Calculations on YNb3Al8 [R3m] with LDA yield a volume per atom of 16.3 Å³ per atom.
Calculations on monoclinic Al<sub>4</sub>Ga<sub>2</sub>PNAs<sub>4</sub> [Cm, no. 8] (+1.5% shear strain between [001] and [010]) with r²SCAN (remark: without LO-TO splitting) yield a maximum zone-center phonon frequency (no LO-TO splitting) of 617 cm-1.
Calculations on rhombohedral rubidium sodium lithium arsenide (RbNaLiAs) [R3m, no. 160] with HSE06 yield a calculated energy gap of 0.45 eV.
Calculations on monoclinic HgCu<sub>2</sub>SiS<sub>4</sub> [Pc, no. 7] (+1.5% shear strain between [001] and [010]) with HSE06 (remark: without LO-TO splitting) yield a maximum zone-center phonon frequency (no LO-TO splitting) of 526 cm-1.
Calculations on rhombohedral strontium gold arsenide (Sr<sub>2</sub>AuAs) [R3m, no. 160] with vdW-DF3-opt1 yield a volume per atom of 31.7 Å³ per atom.
With HSE06, we obtain for orthorhombic HfNi<sub>2</sub>Cu<sub>3</sub> intermetallic [Cmmm, no. 65] a DOS within ~0.4 eV of E<sub>F</sub> of 0.398 states/eV per atom.
Calculations on Mg2Cd2ZnSe5 [Imm2] with HSE06 yield an E<sub>f</sub> of -1.04 eV/atom.
Calculations on CaTaO3 [Imma] with GAM yield an E<sub>f</sub> of -2.34 eV/atom.
With PET-OMat-S (machine-learned potential), we obtain for Nb4RuAlC2 [P-6m2] an isotropic shear modulus μ (Hill approximation) of 95.31 GPa, a VRH-averaged elastic modulus E of 245.9 GPa, a stiffness matrix element C11 of 337.8 GPa, a stiffness matrix element C12 of 114.5 GPa, a stiffness matrix element C13 of 132.7 GPa and a stiffness matrix element C33 of 320.8 GPa.
Calculations on MgZrTiO5 [Cmc21] (at 4 GPa) with r²SCAN yield a wavenumber of the lowest-lying optical phonon at the Brillouin zone centre (negative if imaginary) of 101.5 cm-1, an average electronic part of the relative permittivity of 4.160 and a zero-frequency electronic refractive index (directional average) of 2.040.
Calculations on AgSeO4 [P-1] with r²SCAN yield a calculated energy gap of 0.00 eV.
With BEEF-vdW, we obtain for monoclinic NiC<sub>2</sub>N<sub>2</sub>S<sub>2</sub> [C2/m, no. 12] an E<sub>f</sub> of 0.13 eV/atom. Experiment gives it a formation enthalpy of 0.141 eV/atom (298 K).
Calculations on monoclinic manganese iron gold carbide (MnFeAuC) [P2/m, no. 10] with r²SCAN yield a crystal density of 11.20 g cm⁻³, an average nearest-neighbor distance of 2.150 Å, a lattice parameter a of 5.040 Å, a b lattice parameter of 2.909 Å, a cell length c of 6.673 Å and a conventional unit-cell parameter β of 104.3 °.
With GAM, we obtain for TiAuAl [P-6m2] (remark: without LO-TO splitting) a maximum zone-center phonon frequency (no LO-TO splitting) of 342 cm-1.
Calculations on orthorhombic Ag<sub>2</sub>Sn intermetallic [Cmcm, no. 63] with r²SCAN yield a DOS within ~0.4 eV of E<sub>F</sub> of 0.272 states/eV per atom and an ω<sub>max</sub>(Γ) of the simulation cell of 144.0 cm-1.
With GGA-PBEsol, we obtain for trigonal NiRbSbF<sub>6</sub> [P3, no. 143] a stiffness matrix element C44 of 12.73 GPa, a maximum local spin moment of 1.652 μB, a ν<sub>H</sub> of 0.291, a polycrystalline longitudinal sound velocity of 3.084 km s⁻¹, a transverse sound velocity v<sub>t</sub> of the polycrystalline aggregate of 1.675 km s⁻¹ and a Debye temperature derived from elastic moduli of 214.8 K.
With optB88-vdW, we obtain for trigonal ZrWS<sub>2</sub>Se<sub>2</sub> [P3m1, no. 156] (+1.6% biaxial strain in the (0001) plane) a volume per atom of 22.5 Å³ per atom.
With LDA, we obtain for PdAuZn10 [C2/m] a volume per atom of 13.2 Å³ per atom.
Calculations on Ru5Ni [P4/mmm] (on the lattice of Fe5Ni) with r²SCAN (remark: without LO-TO splitting) yield a maximum zone-center phonon frequency (no LO-TO splitting) of 296 cm-1.
With HSE06, we obtain for tetragonal V<sub>4</sub>PdZn intermetallic [P4/mmm, no. 123] (remark: doubtful: the cell is unstable against strain in DFT) a stiffness matrix element C11 of 374.3 GPa, a stiffness matrix element C12 of 94.05 GPa, a stiffness matrix element C13 of 109.0 GPa, a stiffness matrix element C33 of 304.2 GPa and a stiffness matrix element C44 of 51.60 GPa.
With SevenNet-0 (machine-learned potential), we obtain for tetragonal lutetium cobalt silicide (LuCoSi) [P4/nmm, no. 129] a volume per atom of 16.7 Å³ per atom.
With r²SCAN, we obtain for trigonal indium aluminum nitride (In<sub>2</sub>AlN<sub>3</sub>) [P3m1, no. 156] (remark: without LO-TO splitting) a maximum zone-center phonon frequency (no LO-TO splitting) of 756 cm-1.
With LAK, we obtain for rhombohedral scandium indium nitride (ScInN<sub>2</sub>) [R3m, no. 160] a hole conductivity effective mass (directional harmonic mean) of 0.570 m₀.
Calculations on trigonal tantalum titanium molybdenum sulfide (TaTiMoS<sub>6</sub>) [P3m1, no. 156] with rVV10 yield a stiffness matrix element C33 of 52.58 GPa, a stiffness matrix element C44 of 10.10 GPa and a ν<sub>H</sub> of 0.274.